Simulation summary

crystal, symmetry, theory, result
ThIr2Zn2, "P4/mmm, no. 123", r²SCAN, "electrons per atom (filled shells, Th 6d) 2.8; band centre from the Fermi level (filled shells, Th 6d) -3.26 eV; electrons per atom (filled shells, Th 5f) 0.6; band centre from the Fermi level (filled shells, Th 5f) -2.32 eV; electrons per atom (filled shells, Ir 5d) 8.2; band centre from the Fermi level (filled shells, Ir 5d) -2.86 eV"
TaP4, "C2/c, no. 15", r²SCAN, "electrons per atom (filled shells, Ta 5d) 4.3; band centre from the Fermi level (filled shells, Ta 5d) -2.53 eV; electrons per atom (filled shells, P 3p) 3.4; band centre from the Fermi level (filled shells, P 3p) -4.71 eV"
LaScCu2As4, "P4mm, no. 99", r²SCAN, "electrons per atom (filled shells, La 5d) 2.2; electrons per atom (filled shells, La 4f) 0.2; band centre from the Fermi level (filled shells, La 4f) -1.76 eV; electrons per atom (filled shells, Sc 3d) 1.9; band centre from the Fermi level (filled shells, Sc 3d) -2.35 eV; electrons per atom (filled shells, Cu 3d) 9.7"
Sn6SbSe3S2, C2/m, r2SCAN+rVV10, "electrons per atom (filled shells, Sn 5s) 1.8; band centre from the Fermi level (filled shells, Sn 5s) -6.17 eV; electrons per atom (filled shells, Sn 5p) 1.8; electrons per atom (filled shells, Sb 5s) 1.6; band centre from the Fermi level (filled shells, Sb 5s) -9.42 eV; electrons per atom (filled shells, Sb 5p) 3.5"
CoNiGa3, "Imma, no. 74", r²SCAN, "electrons per atom (filled shells, Co 3d) 8.0; band centre from the Fermi level (filled shells, Co 3d) -1.82 eV; electrons per atom (filled shells, Ni 3d) 8.9; band centre from the Fermi level (filled shells, Ni 3d) -2.30 eV; electrons per atom (filled shells, Ga 4s) 1.1; band centre from the Fermi level (filled shells, Ga 4s) -7.16 eV"
La5Si2C2, "Pbam, no. 55", r²SCAN, "electrons per atom (filled shells, La 5d) 2.1; band centre from the Fermi level (filled shells, La 5d) -2.05 eV; electrons per atom (filled shells, La 4f) 0.2; band centre from the Fermi level (filled shells, La 4f) -1.52 eV; electrons per atom (filled shells, Si 3p) 3.1; band centre from the Fermi level (filled shells, Si 3p) -1.55 eV"
Ca2Pt4Zn3Ge, "P-4m2, no. 115", r²SCAN, "electrons per atom (filled shells, Ge 4p) 3.2; band centre from the Fermi level (filled shells, Ge 4p) -3.96 eV"
Ca3Zn2, "Immm, no. 71", r²SCAN, "electrons per atom (filled shells, Zn 3d) 10; band centre from the Fermi level (filled shells, Zn 3d) -7.16 eV"
DyNiGe2, "Immm, no. 71", r²SCAN, "electrons per atom (filled shells, Dy 5d) 2.3; band centre from the Fermi level (filled shells, Dy 5d) -3.09 eV; electrons per atom (filled shells, Ni 3d) 8.9; band centre from the Fermi level (filled shells, Ni 3d) -2.40 eV; electrons per atom (filled shells, Ge 4s) 1.4; band centre from the Fermi level (filled shells, Ge 4s) -9.01 eV"
Sr2Cu2TeSeF2, "P4mm, no. 99", r²SCAN, "electrons per atom (filled shells, Cu 3d) 9.9; band centre from the valence band top (filled shells, Cu 3d) -2.20 eV; electrons per atom (filled shells, Te 5s) 1.8; band centre from the valence band top (filled shells, Te 5s) -11.67 eV; electrons per atom (filled shells, Te 5p) 5.1; band centre from the valence band top (filled shells, Te 5p) -3.12 eV"
tetragonal perovskite CaMnO3, -, r2SCAN+U, "electrons per atom (filled shells, Mn 3d) 4.8; band centre from the valence band top (filled shells, Mn 3d) -4.07 eV; electrons per atom (filled shells, O 2p) 5.1; band centre from the valence band top (filled shells, O 2p) -2.46 eV"
BaIn2Te4, "P4/nbm, no. 125", r2SCAN+rVV10, "electrons per atom (filled shells, Ba 5p) 6.0; band centre from the valence band top (filled shells, Ba 5p) -12.90 eV; electrons per atom (filled shells, In 5s) 1.1; band centre from the valence band top (filled shells, In 5s) -5.50 eV; electrons per atom (filled shells, In 5p) 1.7; electrons per atom (filled shells, Te 5s) 1.8"
Yb4Os6O19, I23, r²SCAN, "electrons per atom (filled shells, O 2p) 4.9; band centre from the Fermi level (filled shells, O 2p) -4.71 eV"
NaAgFeF6, "P42nm, no. 102", r2SCAN+U, "electrons per atom (filled shells, Ag 4d) 9.3; band centre from the valence band top (filled shells, Ag 4d) -2.41 eV; electrons per atom (filled shells, Fe 3d) 5.5; band centre from the valence band top (filled shells, Fe 3d) -6.01 eV; electrons per atom (filled shells, F 2p) 5.7; band centre from the valence band top (filled shells, F 2p) -3.18 eV"
TaNb2W, "P4/mmm, no. 123", r²SCAN, "electrons per atom (filled shells, Ta 5d) 3.9; band centre from the Fermi level (filled shells, Ta 5d) -1.65 eV; electrons per atom (filled shells, Nb 4d) 4.3; band centre from the Fermi level (filled shells, Nb 4d) -1.90 eV; electrons per atom (filled shells, W 5d) 4.9; band centre from the Fermi level (filled shells, W 5d) -1.95 eV"
Sn2SiSe4, "P21/m, no. 11", r2SCAN+rVV10, "electrons per atom (filled shells, Sn 5s) 1.9; band centre from the valence band top (filled shells, Sn 5s) -5.53 eV; electrons per atom (filled shells, Sn 5p) 1.7; electrons per atom (filled shells, Si 3p) 2.3; electrons per atom (filled shells, Se 4p) 4.5; band centre from the valence band top (filled shells, Se 4p) -2.52 eV"
Y3Rh8In, R3m, r²SCAN, "electrons per atom (filled shells, Y 4d) 2.0; band centre from the Fermi level (filled shells, Y 4d) -2.52 eV; electrons per atom (filled shells, Rh 4d) 8.3; band centre from the Fermi level (filled shells, Rh 4d) -2.52 eV; electrons per atom (filled shells, In 5s) 1.1; band centre from the Fermi level (filled shells, In 5s) -6.28 eV"
CuMnIrS4, "Imma, no. 74", r²SCAN, "electrons per atom (filled shells, Cu 3d) 9.6; band centre from the Fermi level (filled shells, Cu 3d) -2.43 eV; electrons per atom (filled shells, Mn 3d) 5.3; band centre from the Fermi level (filled shells, Mn 3d) -3.76 eV; electrons per atom (filled shells, Ir 5d) 7.5; band centre from the Fermi level (filled shells, Ir 5d) -3.07 eV"
KMgP, "P4/nmm, no. 129", r²SCAN, "electrons per atom (filled shells, K 3p) 6.0; band centre from the valence band top (filled shells, K 3p) -14.35 eV; electrons per atom (filled shells, P 3p) 5.0; band centre from the valence band top (filled shells, P 3p) -1.32 eV"
K5CoO2Te, "P4/mmm, no. 123", r2SCAN+rVV10, "electrons per atom (filled shells, K 3p) 6.0; band centre from the valence band top (filled shells, K 3p) -14.90 eV; electrons per atom (filled shells, Co 3d) 7.5; band centre from the valence band top (filled shells, Co 3d) -1.80 eV; electrons per atom (filled shells, O 2p) 5.2; band centre from the valence band top (filled shells, O 2p) -3.52 eV"
Tl3InAt4, I4/mmm, r2SCAN+rVV10, "electrons per atom (filled shells, In 5p) 1.0; band centre from the valence band top (filled shells, In 5p) -3.48 eV; electrons per atom (filled shells, At 6p) 5.1; band centre from the valence band top (filled shells, At 6p) -2.37 eV"
La3PdSi2, "Pnma, no. 62", r²SCAN, "electrons per atom (filled shells, Si 3p) 3.0; band centre from the Fermi level (filled shells, Si 3p) -1.74 eV"
BaTmFe4O7, "P21, no. 4", r2SCAN+U, "electrons per atom (filled shells, O 2p) 5.2; band centre from the valence band top (filled shells, O 2p) -3.93 eV"
C11H10CuN4O5, "P-1, no. 2", r2SCAN+rVV10, "electrons per atom (filled shells, N 2p) 3.7; band centre from the valence band top (filled shells, N 2p) -4.96 eV; electrons per atom (filled shells, H 1s) 0.6; band centre from the valence band top (filled shells, H 1s) -6.55 eV"